DFT results

DFT (PBEsol) gives Sc2TiN3 (Immm) a lowest optical phonon at the zone centre (negative if imaginary) of 231.7 cm⁻¹.